Within HSE12, CaO6Sr5 (space group C2/m) is found to have a calculated minimum vertical band gap of 5.403 eV.

a LaSSeTl(11-20) slab (space group R3m) (slab thickness = 6.4 Å) was studied in N12-SX, where its calculated minimum vertical band gap equals 2.239 eV.